First-principles data

migration of boron along the 117° Si(IV)-O-Si(IV) bridge (no. 1) in model G of amorphous SiO₂ | HSE06 (CP2K, on relaxed structures, arrangements: 3, mesh: 1, test path: True) | migration barrier: 1.48 eV